crystal, system, method, remark, differential reaction energy per molecule from 3.72 to 4.35 molecules/nm² (negative = favorable) [eV], differential reaction energy per molecule from 4.35 to 5.21 molecules/nm² (negative = favorable) [eV]
pristine (110) facet of Ta, "ordered monolayer of the amine C12H27N (R-NH2 → RNH2*, R = dodecyl)", BEEF-vdW on rev-vdW-DF2 geometries, "not checked against measurements; a small difference, which magnifies errors", -2.0, -0.4